Formula, Space group, System, Theory, Remark, Result
B4C, Cm, "Cl on C's site, on the 2a site with 4 B neighbours at a mean 1.56 Å", DD-RSH-CAM, -, zero phonon line (hole capture at charge 0) 2.26 eV; relaxation energy (hole capture at charge 0) 0.29 eV; mean phonon energy (hole capture at charge 0) 76 meV; classical barrier to nonradiative capture (hole capture at charge 0) 3.39 eV; emission peak if radiative (hole capture at charge 0) 1.97 eV; emission width at 300 K (hole capture at charge 0) 0.37 eV
zinc-blende indium(III) phosphide, -, cobalt interstitial defect, HSE06, a lower state may be missing; this method missed its lab check on levels, zero phonon line (electron capture at charge +2) 1.09 eV
wurtzite cadmium selenide, "P63mc, no. 186", boron dopant on a selenium site, HSE06, -, zero phonon line (hole capture at charge -1) 1.17 eV; relaxation energy (hole capture at charge -1) 0.51 eV; mean phonon energy (hole capture at charge -1) 15 meV; lower bound on the Huang Rhys factor (hole capture at charge -1) 33.5; classical barrier to nonradiative capture (hole capture at charge -1) 0.21 eV; emission peak if radiative (hole capture at charge -1) 0.66 eV
beta-silicon nitride, -, titanium interstitial defect, DD-RSH-CAM, a lower state may be missing; this method missed its lab check on levels, zero phonon line (hole capture at charge +1) 3.71 eV; relaxation energy (hole capture at charge +1) 0.53 eV; mean phonon energy (hole capture at charge +1) 95 meV; lower bound on the Huang Rhys factor (hole capture at charge +1) 5.6; classical barrier to nonradiative capture (hole capture at charge +1) 4.73 eV; emission peak if radiative (hole capture at charge +1) 3.18 eV
wurtzite GaN, P63mc, interstitial Mn, r2SCAN with HSE06 band edges, a lower state may be missing, zero phonon line (hole capture at charge +1) 2.41 eV; relaxation energy (hole capture at charge +1) 1.19 eV; mean phonon energy (hole capture at charge +1) 40 meV; lower bound on the Huang Rhys factor (hole capture at charge +1) 30.0; classical barrier to nonradiative capture (hole capture at charge +1) 0.31 eV; emission width at 300 K (hole capture at charge +1) 0.64 eV
rutile stannic oxide, "P42/mnm, no. 136", iridium dopant on a tin site, r2SCAN with HSE06 band edges, -, zero phonon line (hole capture at charge 0) 1.99 eV; relaxation energy (hole capture at charge 0) 0.58 eV; mean phonon energy (hole capture at charge 0) 79 meV; lower bound on the Huang Rhys factor (hole capture at charge 0) 7.4; classical barrier to nonradiative capture (hole capture at charge 0) 0.85 eV; emission width at 300 K (hole capture at charge 0) 0.53 eV
gamma-indium monoselenide, -, zinc interstitial defect, DD-RSH-CAM, a lower state may be missing; a charge may not be stable; this method missed its lab check on levels, zero phonon line (hole capture at charge +1) 1.04 eV; relaxation energy (hole capture at charge +1) 0.43 eV; emission peak if radiative (hole capture at charge +1) 0.61 eV; emission width at 300 K (hole capture at charge +1) 0.35 eV
cristobalite-like germanium diselenide, "I-42d, no. 122", nitrogen dopant on a selenium site, DD-RSH-CAM, a lower state may be missing; this method missed its lab check on levels, zero phonon line (electron capture at charge 0) 1.98 eV; relaxation energy (electron capture at charge 0) 0.58 eV; mean phonon energy (electron capture at charge 0) 38 meV; lower bound on the Huang Rhys factor (electron capture at charge 0) 15.4; classical barrier to nonradiative capture (electron capture at charge 0) 0.84 eV; emission peak if radiative (electron capture at charge 0) 1.40 eV